Simulation summary

Ga7As5Sb2 [R3m]
functional: HSE
calculated width of the largest electronic gap close to EF: 0.377 eV
calculated E_LUMO − E_HOMO: 0.377 eV